First-principles data

rev-vdW-DF2 run on Au_6/ML-MoSe₂ (ML = monolayer), non-reacted adsorption configuration (remark: the same calculation in r2SCAN+rVV10 missed its lab check; the flat form isn't level) finished: heaped or upright form energy, taken relative to the flat-lying form = -0.04 eV
r2SCAN+rVV10 run on a 4-atom Sb cluster on bare NiAl(110), unreacted with the surface (remark: this method missed its lab check) finished: heaped or upright form energy, taken relative to the flat-lying form = 3.03 eV
rev-vdW-DF2 run on InP(110)-supported In_6 cluster (bare support), non-reacted adsorption configuration (remark: the same calculation in r2SCAN+rVV10 missed its lab check; the flat form isn't level) finished: heaped or upright form energy, taken relative to the flat-lying form = 0.55 eV
PBEsol run on Re5/Ir(111), non-reacted adsorption configuration (remark: the same calculation in r2SCAN+rVV10 missed its lab check) finished: heaped or upright form energy, taken relative to the flat-lying form = 0.52 eV
RPBE run on Cu_4 on NH-terminated TiN(111), NH filling every site of the next N layer, non-reacted adsorption configuration (remark: the same calculation in r2SCAN+rVV10 missed its lab check; another search's cluster is lower in this method; rests on an intact structure that is metastable against reacting with the surface; an idealized termination) finished: heaped or upright form energy, taken relative to the flat-lying form = -1.96 eV
HSE06+D3(BJ)//r2SCAN+rVV10 run on Ru_6 on β-Si₃N₄(101̄0) (4.5 NH₂ nm⁻² and 4.5 NH nm⁻²), non-reacted adsorption configuration (remark: the same calculation in r2SCAN+rVV10 missed its lab check; the flat form isn't level) finished: heaped or upright form energy, taken relative to the flat-lying form = -2.24 eV
PBEsol run on a 4-atom In cluster on monolayer 1T-HfS2, unreacted with the surface (remark: the same calculation in r2SCAN+rVV10 missed its lab check; a larger cell may hold a lower, longer shape) finished: heaped or upright form energy, taken relative to the flat-lying form = 0.79 eV
PBEsol run on Pt3 on θ-TaN(0001) terminated by a full NH layer in place of the next N, non-reacted adsorption configuration (remark: the same calculation in r2SCAN+rVV10 missed its lab check; rests on an intact structure that is metastable against reacting with the surface; an idealized termination) finished: heaped or upright form energy, taken relative to the flat-lying form = -1.30 eV
r2SCAN+rVV10 run on Ru_5/ML-MoTe₂ (ML = monolayer), non-reacted adsorption configuration (remark: this method missed its lab check; rests on an intact structure that is metastable against reacting with the surface; the flat form isn't level) finished: heaped or upright form energy, taken relative to the flat-lying form = -0.99 eV
r2SCAN+rVV10 run on Pd4/Ag(111), non-reacted adsorption configuration (remark: this method missed its lab check; rests on an intact structure that is metastable against reacting with the surface) finished: heaped or upright form energy, taken relative to the flat-lying form = 1.14 eV
HSE06+D3(BJ)//r2SCAN+rVV10 run on Rh_6/SiO₂(101) (α-cristobalite, 4.9 NH₂ nm⁻²), non-reacted adsorption configuration (remark: the same calculation in r2SCAN+rVV10 missed its lab check; may include a change of the surface itself; the surface is metastable, as it has a lower form; the flat form isn't level) finished: heaped or upright form energy, taken relative to the flat-lying form = -1.47 eV
rev-vdW-DF2 run on adsorbed iridium cluster of 6 atoms on clean monoclinic WO₃(001), non-reacted adsorption configuration (remark: the same calculation in r2SCAN+rVV10 missed its lab check) finished: heaped or upright form energy, taken relative to the flat-lying form = -2.25 eV
HSE06+D3(BJ)//r2SCAN+rVV10 run on Zn4 cluster on freestanding monolayer MoS₂ with one in 16 top S atoms missing, non-reacted adsorption configuration (remark: the same calculation in r2SCAN+rVV10 missed its lab check; the flat form isn't level) finished: heaped or upright form energy, taken relative to the flat-lying form = -0.18 eV
RPBE run on a 2-atom Zn cluster on bare TiC(100), unreacted with the surface (remark: the same calculation in r2SCAN+rVV10 missed its lab check) finished: heaped or upright form energy, taken relative to the flat-lying form = 0.18 eV
HSE06+D3(BJ)//r2SCAN+rVV10 run on 4-atom Bi cluster on the bare, p(2×2)-reconstructed Ge(100) surface with buckled dimers, non-reacted adsorption configuration (remark: the same calculation in r2SCAN+rVV10 missed its lab check) finished: heaped or upright form energy, taken relative to the flat-lying form = 0.37 eV
RPBE run on a 6-atom Bi cluster on bare β-Mo2N(001), unreacted with the surface (remark: the same calculation in r2SCAN+rVV10 missed its lab check; a larger cell may hold a lower, longer shape) finished: heaped or upright form energy, taken relative to the flat-lying form = 1.54 eV
r2SCAN+rVV10 run on a 5-atom Cu cluster on bare IrO2(110), unreacted with the surface (remark: this method missed its lab check; may include a change of the surface itself; the thin slab distorts) finished: heaped or upright form energy, taken relative to the flat-lying form = -0.41 eV
PBEsol run on Sb4/Rh(111), non-reacted adsorption configuration (remark: the same calculation in r2SCAN+rVV10 missed its lab check) finished: heaped or upright form energy, taken relative to the flat-lying form = 3.12 eV
r2SCAN+rVV10 run on a 4-atom Ni cluster on monolayer 1T-PtSe2, unreacted with the surface (remark: this method missed its lab check; rests on an intact structure that is metastable against reacting with the surface) finished: heaped or upright form energy, taken relative to the flat-lying form = -0.44 eV
r2SCAN+rVV10 run on a 3-atom W cluster on bare monoclinic ZrO2(-111), unreacted with the surface (remark: this method missed its lab check; rests on an intact structure that is metastable against reacting with the surface) finished: heaped or upright form energy, taken relative to the flat-lying form = 0.52 eV
r2SCAN+rVV10 run on 5-atom Co cluster on bare CoSi2(111), ending in a Si-Co-Si trilayer, non-reacted adsorption configuration (remark: this method missed its lab check; the flat form isn't level) finished: heaped or upright form energy, taken relative to the flat-lying form = 2.62 eV
PBEsol run on Zn_5 cluster on W(110) with a 1/2 ML (2×1) O overlayer in threefold hollows, non-reacted adsorption configuration (remark: the same calculation in r2SCAN+rVV10 missed its lab check; a larger cell may hold a lower, longer shape; the flat form isn't level) finished: heaped or upright form energy, taken relative to the flat-lying form = 0.34 eV
HSE06+D3(BJ)//r2SCAN+rVV10 run on 4-atom Mn nanocluster on the clean (101̄0) face of wurtzite-type ZnO, non-reacted adsorption configuration (remark: the same calculation in r2SCAN+rVV10 missed its lab check; rests on an intact structure that is metastable against reacting with the surface; the program warned about an electronic state; the flat form isn't level) finished: heaped or upright form energy, taken relative to the flat-lying form = -0.09 eV
PBEsol run on Sn4/Pt(111), non-reacted adsorption configuration (remark: the same calculation in r2SCAN+rVV10 missed its lab check) finished: heaped or upright form energy, taken relative to the flat-lying form = 2.28 eV
PBEsol run on a 4-atom Re cluster on bare GaN(10-10), unreacted with the surface (remark: the same calculation in r2SCAN+rVV10 missed its lab check) finished: heaped or upright form energy, taken relative to the flat-lying form = 0.44 eV
r2SCAN+rVV10 run on Zn_3 supported on Si(100)(2×1)-H, two H per dimer (one on each dimer atom), non-reacted adsorption configuration (remark: this method missed its lab check) finished: heaped or upright form energy, taken relative to the flat-lying form = -0.08 eV
PBEsol run on a 6-atom Co cluster on hydroxylated monoclinic HfO2(-111), with 2.3 terminal OH and 2.3 bridging OH per nm², unreacted with the surface (remark: the same calculation in r2SCAN+rVV10 missed its lab check; rests on an intact structure that is metastable against reacting with the surface) finished: heaped or upright form energy, taken relative to the flat-lying form = -0.63 eV
HSE06+D3(BJ)//r2SCAN+rVV10 run on GaAs(110)-supported Pd_6 cluster (bare support), non-reacted adsorption configuration (remark: the same calculation in r2SCAN+rVV10 missed its lab check; an atom lies within the surface; a larger cell may hold a lower, longer shape; rests on an intact structure that is metastable against reacting with the surface; the program warned about an electronic state; the flat form isn't level) finished: heaped or upright form energy, taken relative to the flat-lying form = -1.06 eV
PBEsol run on AlN(101̄0)-supported Fe_6 cluster (bare support), non-reacted adsorption configuration (remark: the same calculation in r2SCAN+rVV10 missed its lab check; a larger cell may hold a lower, longer shape; the flat form isn't level) finished: heaped or upright form energy, taken relative to the flat-lying form = 0.18 eV
r2SCAN+rVV10 run on a 3-atom Mg cluster on monolayer h-BN, unreacted with the surface (remark: this method missed its lab check) finished: heaped or upright form energy, taken relative to the flat-lying form = 0.16 eV
RPBE run on Au_3 cluster on Mo(110) with a 1/2 ML (2×1) O overlayer in threefold hollows, non-reacted adsorption configuration (remark: the same calculation in r2SCAN+rVV10 missed its lab check) finished: heaped or upright form energy, taken relative to the flat-lying form = 0.33 eV
r2SCAN+rVV10 run on 5-atom Zn cluster on the hydroxylated α-Al₂O₃(0001) surface (bridging OH density 15.3 nm⁻²), non-reacted adsorption configuration (remark: this method missed its lab check; the flat form isn't level) finished: heaped or upright form energy, taken relative to the flat-lying form = -0.56 eV